Task: estimate the rev-vdW-DF2 result for the reaction Ir(C2H4)2(Cp)* → Ir(C2H4)2* + (Cp)* on Ir(111) precovered with 1.2 (Cp) per nm² (1.61 nm² surface supercell) (remark: DFT didn't follow the whole path).
Answer: length of the breaking Ir-C bond in the transition state 3.02 Å, ν_imag of the transition state (magnitude, slab frozen) 62 cm-1, Bader charge on the adsorbate in the transition state (net) -0.07 e and zero-point energy contribution to the forward activation barrier -0.13 eV